First-principles data

When A-La2O3 (-2% biaxial strain in the (0001) plane) is calculated with PBE+D3(BJ), the effective mass of electrons is 1.36 m0.